DFT results

CrN$_6$Ta$_2$W$_3$ [C2/m, No. 12] by DFT (LDA) (remark: doubtful: it includes the strain energy of another functional's geometry) => energy of formation -1.13 eV/atom